| Compound | Symmetry | Method | Remark | Magnetic moment per atom [μB per atom] |
|---|---|---|---|---|
| tetragonal FeNi15Sb4 | P4/mmm | r²SCAN | the magnetic order is undecided | 0.32 |
| triclinic PtSi29N40 | P1 | r²SCAN0 | - | 0.00 |
| monoclinic ordered Mg0.4Hg0.2Zn0.4Se | Cm | r²SCAN+rVV10 | - | 0.00 |
| orthorhombic CaInI3 | Cmcm | HSEsol | - | 0.00 |